First-principles data

hybrid DFT (HSE06) predicts that BaWO4 (space group P21/c) has a calculated minimum direct energy gap of 5.26 eV.
r²SCAN+rVV10 gives monoclinic K10Cd5OTe9 (space group C2/m, monoclinic) a net spin moment of 0.00 Bohr magnetons per atom.
DFT (r2SCAN) predicts that orthorhombic CoAsP (space group Pbca, orthorhombic) has a formation energy from the elements of -0.39 eV atom⁻¹.
r²SCAN+rVV10 predicts that Li4MgZn11In20Te8Se36 (space group C2) has a formation energy from the elements of -0.72 eV atom⁻¹.
DFT (r2SCAN) predicts that rhombohedral Ca3MgSnTe5 (space group R-3m, rhombohedral) has a volume of 31.3 Å³ per atom.
DFT (r2SCAN) predicts that AuSc23Se24S24 (space group P1) has a formation energy from the elements of -1.61 eV atom⁻¹.
DFT (r2SCAN) predicts that the (112) surface of TiRu4AlSi2 (space group P4/mmm) has a specific surface energy of 2.43 J/m².
r²SCAN+rVV10 gives In2AsTe (space group P-3m1) a net spin moment of 0.00 Bohr magnetons per atom.
DFT (r2SCAN) gives rhombohedral Hf4ZnC2Bi2 (space group R3m, rhombohedral) a bulk modulus B of 63 GPa.
HSE06+D3 predicts that In2TeSe2 (space group R-3m) has a density of 6.66 g/cm3 and a signed distance to the hull of all other phases (positive above) of 28 meV per atom.
DFT (r2SCAN) gives hexagonal Ta5C4N (space group P63/mmc, hexagonal) a modulus of rigidity of 208 GPa and a Young's modulus (Y) of 518 GPa.
hybrid DFT (HSE06) predicts that monoclinic CsSi (space group C2/c, monoclinic) has a calculated minimum direct energy gap of 2.12 eV and a calculated fundamental gap including spin–orbit effects of 2.12 eV.